MACE-MPA-0 (machine-learned potential) predicts that cubic Hf2MoPt [#225] has a formation energy of -0.63 eV/atom. PET-OMAD-S (machine-learned potential) predicts that tetragonal Cd5Cu [#123] has a volume of 18.8 Å³/atom. SevenNet-l3i5 (machine-learned potential) predicts that tetragonal YSc2GaO [#123] (remark: without LO-TO splitting) has a highest zone-center phonon frequency of 324 cm-1. MS2 gives monoclinic Sc4PAsBi2 [#10] (pressure: 0.5 GPa) a density of states within about 0.2 eV of the Fermi level of 0.250 states/eV per atom.